[DFT (r2SCAN)] Mg3Ni7B2 (R-3m, rhombohedral): interband ε2 (3 eV) = 9.7, interband ε2 (5 eV) = 6.1
[DFT (r2SCAN)] ScVSn (P4/nmm, tetragonal): interband ε2 (3 eV) = 15, interband ε2 (5 eV) = 8.2